Calculated properties

Calculations on Mg16SnTe18 in P3 with r²SCAN+rVV10 yield a volume of 34 Å³/atom.

With r²SCAN, we obtain for tetragonal Ga5CuTi2 in P4/mmm a density of 7.16 g/cm³, an energy above competing phases of -11 meV/atom, a cohesive energy of 3.84 eV/atom and a states at Fermi level of 0.27 per eV per atom.